First-principles data

1. a-InGaZnO4 at a low density of 5.24 g/cm³, O atom (bonded to 2 In and 1 Ga; 3.92 Å from the defect) at interstitial H (charge -1; as H on metal; nearest metals In at 1.8 Å, Zn at 2.7 Å, Zn at 2.7 Å, Ga at 2.9 Å and Ga at 3.3 Å): HSE06 on r2SCAN geometries (remark: such values missed their lab check; a learned potential made the glass; usually not the lowest form at this charge) ¹⁷O C_Q 5.45 MHz
2. am-In2O3, O atom (bonded to 3 In at 2.05 to 2.11 Å), undefected host, quenched structure no. 1: LAK on r2SCAN geometries (remark: such values missed their lab check; a learned potential made the glass) ¹⁷O C_Q 3.91 MHz
3. a-In–Ga–Zn–O with cation ratio In:Ga:Zn = 2:1:2, O atom (bonded to 1 In, 1 Ga and 1 Zn; 2.53 Å from the defect) at an O vacancy (charge 0; the missing O was bonded to 2 Ga and 1 Zn; nearest metals Ga at 1.4 Å, Ga at 1.7 Å, Zn at 2.0 Å, Zn at 3.0 Å and In at 3.2 Å): r²SCAN (remark: such values missed their lab check; a learned potential made the glass) ¹⁷O C_Q 4.87 MHz, EFG asymmetry parameter η 0.49
4. a-In–Ga–Zn–O with cation ratio In:Ga:Zn = 1:1:4, O atom (bonded to 1 In and 3 Zn; 2.98 Å from the defect) at an O vacancy (charge +2; the missing O was bonded to 4 Zn; nearest metals Zn at 2.0 Å, Zn at 2.1 Å, Zn at 2.2 Å, Zn at 2.8 Å and Zn at 3.3 Å): r²SCAN (remark: such values missed their lab check; a learned potential made the glass) ¹⁷O C_Q 2.74 MHz, EFG asymmetry parameter η 0.60
5. a-In–Ga–Zn–O with cation ratio In:Ga:Zn = 2:1:1, O atom (bonded to 3 In; 3.59 Å from the defect) at an O vacancy (charge 0; the missing O was bonded to 3 In and 1 Zn; nearest metals Zn at 1.8 Å, In at 1.9 Å, In at 2.1 Å, In at 2.2 Å and In at 3.6 Å): LAK on r2SCAN geometries (remark: such values missed their lab check; a learned potential made the glass; includes a lasting rearrangement of the glass) ¹⁷O C_Q 3.36 MHz
6. amorphous In-Ga-Zn oxide (In:Ga:Zn = 2:1:3), O atom (bonded to 1 In and 3 Zn at 1.96 to 2.12 Å), defect-free, quenched sample 1: LAK on r2SCAN geometries (remark: such values missed their lab check; a learned potential made the glass) ¹⁷O C_Q 1.45 MHz
7. a-In–Ga–Zn–O with cation ratio In:Ga:Zn = 4:1:1, O atom (bonded to 3 In and 1 Ga; 2.98 Å from the defect) at an O vacancy (charge +2; the missing O was bonded to 3 In and 1 Ga; nearest metals In at 2.2 Å, In at 2.4 Å, Ga at 2.6 Å, In at 2.8 Å and In at 3.8 Å): LAK on r2SCAN geometries (remark: such values missed their lab check; a learned potential made the glass) ¹⁷O C_Q 2.14 MHz
8. a-In–Ga–Zn–O with cation ratio In:Ga:Zn = 4:2:3, O atom (bonded to 1 In, 1 Ga and 1 Zn; 3.99 Å from the defect) at interstitial H (charge +1; as a hydroxyl; nearest metals Zn at 2.5 Å, Zn at 2.5 Å, In at 2.5 Å, Ga at 2.8 Å and Ga at 2.8 Å): HSE06 on r2SCAN geometries (remark: such values missed their lab check; a learned potential made the glass) ¹⁷O C_Q 4.90 MHz